First-principles data

We ran DFT (LDA) on a neutral silicon vacancy (V_Si) (next to 1 Ge and 3 Sn) in ordered Sn0.5Ge0.25Si0.25 in P3m1 (32-atom host supercell, chemical potentials taken from the elemental phases) (remark: doubtful: it includes the strain energy of another functional's geometry) and found that its defect formation energy is 1.19 eV.
When GeSi2(11-20) in P3m1 (film thickness: 3.9 Å, termination: H) is calculated with DFT (PBE), the ionization potential (IP) is 5.03 eV.
We ran DFT (PBE) on neutral gallium on the aluminum site (Ga_Al) (site 1 of 2) in GaAl2BN4 in Fmm2 (32-atom supercell) and found that its mean radial displacement of the defect's first coordination shell (positive outward) is 0.053 Å and its largest displacement of a host atom is 0.059 Å.
We ran DFT (PBEsol) on a neutral lithium vacancy (V_Li) (11-fold site) in intermetallic Li3Bi in P6_3/mmc (Li-rich case, periodic cell with 24 atoms) and found that its defect formation energy is 1.45 eV.
We ran optB86b-vdW on intermetallic AgPt3Au2 in C2 and found that its density of states within about 0.4 eV of the Fermi energy is 0.803 states/eV per atom.
We ran r2SCAN+D4 on ordered Al0.25In0.75Se in P1 (remark: doubtful: the cell and its end members may not have kept one structure) and found that its ΔE_mix vs. C2/m InSe and C2/m AlSe is -2.901 meV/atom.
We ran optB86b-vdW on a (010) slab of PtGe2 (platinum germanide) in Pnnm (9.3 Å slab) and found that its WF is 4.83 eV.
When rock-salt CaSe(001) in Fm-3m (11.8 Å slab) is calculated with PBE+D3, the theoretical VBM–CBM gap is 2.38 eV. Measurements on bulk CaSe (NaCl type, Fm-3m) find a band gap of 3.85 eV (single crystal, 2 K, indirect, X conduction band to Gamma valence band).
We ran DFT (r2SCAN) on a cadmium dopant on an indium site (Cd_In) in In2GaAlO6 (indium gallium aluminum oxide) in P-6m2 (substituted fraction x = 1/6) and found that its theoretical widest gap in the density of states around EF is 2.286 eV and its theoretical energy gap between occupied and unoccupied states is 0.000 eV.
We ran r2SCAN+rVV10 on a sheet of ordered MoS0.75Te1.25 in Pm (layer count 1) and found that its density of states within about 0.2 eV of the Fermi energy is 0.239 states/eV per atom.
We ran r2SCAN+D3(BJ) on a sheet of hexagonal GaS (layer count 1) and found that its average nearest-neighbour interatomic distance is 2.327 Å, its distance between the outermost atomic planes is 4.587 Å and its unit-cell edge length a is 3.575 Å.
When ordered ZnTe0.5Se0.5 in C2 is calculated with DFT (PBEsol), the volume is 25.1 Å3/atom.
When GeHfSiO6 in P2 is calculated with DFT (PBEsol), the average distance d_avg from Si to the 4 nearest atoms is 1.625 Å and the average distance d_avg from Hf to the 4 nearest atoms is 1.926 Å.
When a (110) slab of AlN (aluminum nitride) in F-43m (9.3 Å slab) is calculated with DFT (r2SCAN), the ionization potential (IP) is 5.90 eV. Experiment gives AlN (P63mc) an ionisation energy of 9.5 eV (air-exposed epitaxial film, unchanged after sputter and anneal, synchrotron ARUPS).
When Cd substituting for Ga in GaSc3N4 in Pmm2 (1 in 4) is calculated with DFT (PBE), the theoretical widest gap in the density of states around EF is 1.300 eV and the theoretical energy gap between occupied and unoccupied states is 0.000 eV.
When a bromine dopant on a sulfur site (Br_S) (next to 3 V) in WVS4 (tungsten vanadium sulfide) in P-6m2 (substituted fraction x = 1/16) is calculated with PBE+D3(BJ), the unit-cell edge length a is 3.153 Å, the unit cell dimension c is 11.99 Å, the ⟨dNN⟩ (dopant site, 3-fold coordination) is 2.543 Å and the change in average atomic volume is 1.442 %.
When intermetallic Al5Cu2Ni3 in C2/m is calculated with SevenNet-0 (machine-learned potential), the shear modulus (VRH average) is 37.44 GPa, the Young's modulus (Voigt–Reuss–Hill average) is 102.1 GPa, the Γ-point frequency of the computational cell's topmost phonon branch is 343.9 cm⁻¹, the ΔE_mix vs. C2/m AlCu and C2/m AlNi is -21.71 meV/atom, the Voigt-Reuss-Hill Poisson ratio ν_VRH is 0.363 and the isotropic aggregate VP is 5.636 km s⁻¹.
When Y3Sc2In3N8 (yttrium scandium indium nitride) in Pm is calculated with DFT (LDA), the theoretical widest gap in the density of states around EF is 1.193 eV and the theoretical energy gap between occupied and unoccupied states is 1.193 eV.
We ran DFT (PBE) on WMoO6 in Pm (remark: doubtful: it includes the strain energy of another functional's geometry) and found that its E_form is -1.98 eV atom⁻¹.
We ran DFT (PBE) on a (110) film of intermetallic Zr2PtCu (thickness ~9 Å, Li replacing the outermost Cu atoms) and found that its density of states within about 0.2 eV of the Fermi energy is 1.252 states/eV per atom.
We ran MACE-MPA-0 (machine-learned potential) on a bismuth dopant on a tellurium site (Bi_Te) (next to 6 Ge) in Ge2As2Te5 in P-3m1 (substituted fraction x = 1/20) (remark: doubtful: it includes the strain energy of another functional's geometry) and found that its energy of substitution is 0.95 eV.
We ran PW91 on a (100) slab of Sc2AlN3 (scandium aluminum nitride) in Cmc2_1 (5.3 Å slab) (remark: doubtful: it includes the strain energy of another functional's geometry) and found that its surface energy per unit area is 1.41 J m⁻².
When a neutral arsenic vacancy (V_As) in ordered AlAs0.5P0.5 in P-4m2 (32-atom supercell) is calculated with PBEsol+D3(BJ), the cell spin magnetic moment is 0.922 μ_B and the highest spin moment of any atom is 0.034 μ_B.
We ran DFT (PBE) on a (010) film of ordered Hf0.5Zr0.5O2 (~7 Å thick ({100} of the parent tetragonal lattice), outermost O replaced by Se) and found that its theoretical direct band gap is 0.276 eV.